Simulation summary

bridged organosilica glass (SiCOH) with 25% CH2 and 75% O bridges (simulated as Si32C16O48H32), reaction Si-C + HBr → Si-Br + H-C of one molecule with one Si-C bond, a single typical 1.85 Å bond between the attacked Si (bound to 2 O, 2 C) and the leaving C (bound to 2 H, 2 Si, angles to the bond 110°, 110°, 111°); transition-state theory on r²SCAN+rVV10 (remark: not checked against measurements; the glass is a bond-switching model; no tunnelling or back reaction); pre-exponential factor including the ZPE term at 900 °C (log10 of the value in s⁻¹) 11.5
As2Se3 (amorphous), reaction As-Se + HCl → As-Cl + H-Se of one molecule with one As-Se bond, one scissile bond of 2.42 Å selected for a low-lying transition state, with 3 Se around the target As and 2 As around the leaving Se, whose other bond is at 105° to it; transition-state theory on r²SCAN+rVV10 (remark: not checked against measurements; a learned potential made the glass; the attacked bond doesn't fully break; no tunnelling or back reaction); pre-exponential factor including the ZPE term at 900 °C (log10 of the value in s⁻¹) 12.8
GeSe (amorphous), reaction Ge-Ge + CH3OH → Ge-OCH3 + H-Ge of one molecule with one Ge-Ge bond, attack at Ge bearing 1 Se and 3 Ge, leaving Ge bearing 3 Se and 1 Ge at 110°, 110° and 127° to the reacting bond, one 2.55 Å bond chosen for low transition-state energy; transition-state theory on r²SCAN+rVV10 (remark: not checked against measurements; a learned potential made the glass; other bonds change too; the highest of 2 saddles; a higher saddle may lie on the way; no tunnelling or back reaction); pre-exponential factor including the ZPE term at 25 °C (log10 of the value in s⁻¹) 15.1; log10 of the reaction rate constant k in s⁻¹ at 400 °C, starting from the molecular precursor state beside the bond 9.0; common logarithm of the rate per bond in s⁻¹ at sorption equilibrium with 1 bar of gas at 400 °C -5.1; pre-exponential factor including the ZPE term at 400 °C (log10 of the value in s⁻¹) 13.8; log10 of the reaction rate constant k in s⁻¹ at 900 °C, starting from the molecular precursor state beside the bond 10.7; common logarithm of the rate per bond in s⁻¹ at sorption equilibrium with 1 bar of gas at 900 °C -1.2
amorphous Si2N2O, reaction Si-N + HCl → Si-Cl + H-N of one molecule with one Si-N bond, at one 1.76 Å bond picked as typical, with the attacked Si bonded to 1 O and 3 N, and the leaving N to 3 Si at angles of 134° and 139° to the bond; transition-state theory on r²SCAN+rVV10 (remark: not checked against measurements; a learned potential made the glass; no tunnelling or back reaction); pre-exponential factor including the ZPE term at 25 °C (log10 of the value in s⁻¹) 14.0; log10 of the reaction rate constant k in s⁻¹ at 400 °C, starting from the molecular precursor state beside the bond 9.1; common logarithm of the rate per bond in s⁻¹ at sorption equilibrium with 1 bar of gas at 400 °C -16.8; pre-exponential factor including the ZPE term at 400 °C (log10 of the value in s⁻¹) 13.6; log10 of the reaction rate constant k in s⁻¹ at 900 °C, starting from the molecular precursor state beside the bond 11.0; common logarithm of the rate per bond in s⁻¹ at sorption equilibrium with 1 bar of gas at 900 °C -7.4